Computed values

With PBEsol ΔSCF on r2SCAN+rVV10 geometries, we obtain for a surface O atom (bonded to H and 2 Al; donating an H bond to O; 2.5 Å below the adsorbate-free surface's top heavy atom) beside intact adsorbed SiH2 on a-Al2O3 functionalized with OH at 7.2 groups/nm² (adsorbed at an areal density of 0.90/nm²) (remark: its lab check passed, but had no case like this; one small patch, and a learned potential made the glass; the surface is metastable, as it has a lower form; at best metastable, as a reacted form is lower; a bond of the surface opens) an O 1s BE (vs. E_vac of the adsorbate-free surface, one-point calibration to experiment) of 538.03 eV and a ΔBE(O 1s) vs. the substrate peak of 1.99 eV.
Calculations on a surface O atom (bonded to Si, and to W of the adsorbate; 0.8 Å below the adsorbate-free surface's top heavy atom) beside reacted WF6 (split into F5W (on O) and F (on Si)) on surface of dried amorphous SiO2, with exposed Si atoms under strain and 1.4 free OH per square nanometre (adsorbed at an areal density of 0.69/nm²) with PBEsol ΔSCF on r2SCAN+rVV10 geometries (remark: its lab check passed, but had no case like this; one small patch, and a learned potential made the glass; the surface is metastable, as it has a lower form; other products may be lower) yield an O 1s BE (vs. E_vac of the adsorbate-free surface, one-point calibration to experiment) of 538.52 eV and a ΔBE(O 1s) vs. the substrate peak of 0.35 eV.
With r2SCAN ΔSCF on r2SCAN+rVV10 geometries, we obtain for a surface O atom (bonded to Hf, and to Hf of the adsorbate; accepting an H bond from O; level with the adsorbate-free surface's top heavy atom) beside the adsorbed product of the step O-Hf(NMe2)3* + H2O → O-Hf(NMe2)2(OH)* + HNMe2 (earlier: Hf(NMe2)4 binds at O-H and loses NMe2 as HNMe2) on monoclinic HfO2(-111) hydroxylated to 2.3 bridged and 2.3 terminal OH groups/nm² (adsorbed at an areal density of 0.76/nm²) (remark: its lab check passed, but had no case like this; the product may have lower forms) an O 1s BE (vs. E_vac of the adsorbate-free surface, one-point calibration to experiment) of 534.96 eV, a ΔBE(O 1s) vs. the substrate peak of -0.25 eV, an initial-state O 1s chemical shift referenced to the substrate signal of -0.35 eV and a final-state (screening) contribution to the O 1s binding energy shift from the substrate line of 0.10 eV.